HISS gives the Ge-Ge + F complex at a regular bond near the nitrided GeO2/Ge(001) interface (Ge side of interface 2, d = 1.1 Å) (remark: one site in one model; a metastable level in HSE06; the passivant doesn't stay bonded at the defect; the same calculation in HSE06 missed its lab check) a transition level above valence band of Ge (0/-1) of 0.08 eV.